Computed values

Task: estimate the DFT-r2SCAN result for the recoil ejection of H from the surface of (100) silicon substrate, originally bare with buckled dimers in a p(2×2) pattern, that has taken up 0.8 × 10¹⁴ HBr/cm² (primary knock-on atom H, 0.63 Å deeper than the outermost atom, 1 H–Si bond to the slab, directed along the normal toward vacuum, 1.18 nm² cell, 0 K) (remark: this method missed its lab check on differences between elements' cohesive energies).
Answer: energy cost of removing a neutral hydrogen atom with all atomic positions fixed 3.48 eV

Task: estimate the ωB97M-V/SMD//B3LYP-D4 result for the first transition state in the aqueous cleavage of the Si-Si bond of Si(OH)3-Si(SiH3)3 (a cluster model of silicon) by HF2⁻ (3 further explicit waters, etchant at 1 mol/L, associative path; at this point: Si-F forms).
Answer: Wiberg bond order between the central Si and the leaving Si 0.84, IAO partial charge of the central Si 1.58 e, charge of the departing Si atom in the intrinsic atomic orbital basis -0.27 e and WBI(Si–F, forming) 0.21

Task: estimate the DFT-r2SCAN result for an O atom (bonded to 3 In; 3.35 Å from the defect) at interstitial H (charge +1; as a hydroxyl; nearest metals In at 2.5 Å, In at 2.6 Å, In at 2.6 Å, In at 3.0 Å and In at 3.4 Å) in amorphous-phase In$_2$O$_3$ (remark: not checked against measurements; a learned potential made the glass; without the cell's charged background, about 0.2 eV higher per unit of positive charge; with the core hole its sign may differ).
Answer: initial-state ΔBE(O 1s) vs. the O mean in the defect-free film -0.67 eV and initial-state O 1s core-level binding energy shift relative to the same atom in the defect-free structure 0.11 eV

Q: What does PBE0-D3(BJ)//ωB97X-D3(BJ) give for WH$_3$F$_3$ + BH$_3$ → WH$_4$F$_2$ + BH$_2$F (gas-phase ligand exchange) (remark: not checked against measurements)?
A: The 298 K reaction enthalpy is -34.7 kJ mol⁻¹.

Task: estimate the LAK ΔSCF on r2SCAN geometries result for an O atom (of a hydroxyl; neighbours In at 2.17 Å (which has 6 O), In at 2.27 Å (5 O), Zn at 2.34 Å (5 O); H at 0.986 Å; 0.99 Å from the defect) at interstitial H (charge -1; as a hydroxyl; nearest metals Ga at 2.4 Å, In at 2.6 Å, In at 2.7 Å, In at 2.7 Å and In at 3.2 Å) in amorphous indium gallium zinc oxide with an atomic ratio of In:Ga:Zn = 10:1:1 (remark: a learned potential made the glass; metals trap two of the electrons, and in HSE06 such forms are almost never as stable as charge +1; includes a lasting rearrangement of the glass; without the cell's charged background, about 0.2 eV higher per unit of positive charge).
Answer: XPS chemical shift ΔE$_b$ of the O 1s level relative to its mean in the defect-free film 1.15 eV

Task: estimate the DFT-HSE06 result for the Ca$_{Ga}$-Ca$_{Ga}$ complex in wurtzite GaN (P6$_3$mc, no. 186) (charge -1, spin 1/2, about Cs symmetry, nucleus: Ca with 5 N at 2.20 to 2.93 Å, part of the defect, 2.29 Å from the atom with the most spin).
Answer: ⁴³Ca nuclear quadrupole coupling constant -4.21 MHz, asymmetry parameter η 0.02, integrated spin magnetization in the atom's Voronoi volume 0.012 electrons, p-projected spin magnetization within the atom's PAW sphere 0.003 electrons and atomic d spin population ρ$_d$ (PAW sphere) 0.007 electrons

Q: What does DFT-r2SCAN give for an O atom (bonded to 2 In and 1 Ga at 1.82 to 2.13 Å) in amorphous indium-gallium oxide (1:1 In:Ga) (quenched, defect-free, sample ID 5) (remark: such values missed their lab check; a learned potential made the glass)?
A: The ¹⁷O quadrupole coupling constant (C_Q) is 4.95 MHz and the electric field gradient asymmetry parameter is 0.73.

Q: What does DFT-r2SCAN give for the point defect La$_{Hf}$ in ZrHfO$_4$ (Pc, no. 7) (spin state with total moment 3 μB for defect charge +2 and 2 μB for defect charge +1) (remark: the same atoms are lower as another defect; the spin is unsure; one charge would lose its carrier to a band; the host also self-traps holes; from an extrapolated curve; such barriers missed their lab check, and real ones can be far lower)?
A: The height of the crossing point above the initial-state minimum in the configuration coordinate diagram, hole capture at q = +1 is 0.32 eV and the activation barrier for capture of a hole at charge +1, Marcus model is 0.33 eV.

Q: What does DFT-HSE06 give for the point defect Ca$_{Sn}$ in rutile SnO$_2$ (charge +1, spin 3/2, about Cs symmetry, nucleus: Ca with 6 O at 2.16 to 2.36 Å, part of the defect, 2.29 Å from the atom with the most spin) (remark: the ground state is unsure; the isotropic part lacks core polarization)?
A: The a$_{iso}$ for calcium-43 is 2.94 MHz and the anisotropic ⁴³Ca hyperfine constant b (A∥ = a + 2b) is -0.09 MHz.

Q: What does r2SCAN with HSE06 band edges give for the point defect C$_{i}$ in zircon (ZrSiO$_4$) (remark: a lower state may be missing; such peaks were too low in GaN)?
A: The free-to-bound emission peak (radiative electron capture, initial q = +2) is 2.04 eV.

Task: estimate the r2SCAN+rVV10 result for a Si atom (in Cl3Si; bonded to 3 Cl, and to Cu of the surface) of reacted SiCl4 (split into Cl3Si (on Cu) and Cl (on Cu)) on bare Cu(100) (coverage 0.99 per nm²) (remark: other products may be lower).
Answer: length of the shortest silicon–chlorine bond 2.06 angstrom, largest bonded Si–Cl distance 2.15 angstrom, Si–Cu(surf) bond length 2.21 angstrom and vertical position with respect to the top non-H surface atom prior to adsorption 2.1 angstrom

Q: What does optB88-vdW//rev-vdW-DF2 give for the elementary step Al(C$_2$H$_5$)$_3$* → Al(C$_2$H$_5$)$_2$* + C$_2$H$_5$* on CoAl(110) (Al/Co termination) precovered with 4.4 C$_2$H$_5$ per nm² (cell cross-section 0.91 nm^2) (remark: the same calculation in rev-vdW-DF2 missed its lab check on clean surfaces' barriers; an adsorbed state may be short-lived; it may split as it lands; the layer rearranges into a higher form than its reference, and a lower one may exist; getting through the layer probably has a higher barrier)?
A: The activation energy from the adsorbed reactant is 0.63 eV.